We ran revPBE+D3(BJ) on the (101̄0) surface of wurtzite GaN [No. 186] (8.3 Å film) (remark: doubtful: it includes the strain energy of another functional's geometry) and found that its surface energy is 2.25 J/m^2.